We ran G0W0@ωB97X-D3(BJ)//ωB97X-D3(BJ) on gaseous SiH3(nPr) (name: propylsilane) (remark: not checked against measurements) and found that its electron binding energy of occupied level 11, numbered downward from the highest with degenerate levels taken together is 22.3 eV and its electron binding energy of occupied level 12, numbered downward from the highest with degenerate levels taken together is 25.0 eV.